r2SCAN gives a vacancy of O next to interstitial H in rutile GeO2 (P42/mnm) (charge +1) (remark: such values missed their lab check; the H fills the vacancy) a Ge 2p core-electron binding energy shift ΔCEBE referenced to defect-free bulk (initial-state model, mean of 2 atoms at a distance of 1.9 Å from the defect centre) of 0.58 eV, an initial-state chemical shift of the germanium 2p binding energy for one atom 2.2 Å from the centre of the defect, referenced to the perfect lattice of 0.62 eV, an initial-state chemical shift of the oxygen 1s binding energy for one atom 2.4 Å from the centre of the defect, referenced to the perfect lattice of 0.57 eV, an O 1s core-electron binding energy shift ΔCEBE referenced to defect-free bulk (initial-state model, mean of 4 atoms at a distance of 2.6 Å from the defect centre) of 0.44 eV, an O 1s core-electron binding energy shift ΔCEBE referenced to defect-free bulk (initial-state model, mean of 4 atoms at a distance of 2.7 Å from the defect centre) of 0.56 eV and an O 1s core-electron binding energy shift ΔCEBE referenced to defect-free bulk (initial-state model, mean of 2 atoms at a distance of 2.9 Å from the defect centre) of 0.36 eV.